We ran MS-PBEl on a neutral Fe vacancy in Fe2Pt in Fd-3m (24-atom cell) and found that its density of states within about 0.4 eV of the Fermi level is 0.582 states/eV per atom, its spin polarisation near the Fermi level is -40.52 %, its net spin moment of the cell is 44.94 μB and its largest spin moment on one atom is 2.934 μB.